First-principles data

| Compound | Space group | System | Theory | Remark | Hole mass (harmonic mean over directions) [m_e] |
|---|---|---|---|---|---|
| Cd2PbHg3S3Se3 | P31m | - | DFT (PBEsol) | doubtful | 0.199 |
| ZrSeS | - | atomically thin sheet | DFT (PBE) | - | 0.191 |
| monoclinic ordered BiOI0.25Br0.75 | Pm | - | r2SCAN meta-GGA | doubtful | 1.154 |
| orthorhombic Cd3SSeTe | Imm2 | - | DFT (PBE) | - | 0.151 |
| CdI2-type PtO2 | - | - | vdW-DF-C09 | - | 2.103 |
| Na4Sb4Se7S | R3m | - | PW91 | doubtful | 0.626 |
| trigonal MoSeTe | P-3m1 | atomically thin sheet, 2L | DFT (PBEsol) | - | 0.700 |
| monoclinic ordered Sn0.5Ge0.5S0.5Se0.5 | Pm | atomically thin sheet, number of layers: 1 | DFT-LDA | - | 0.340 |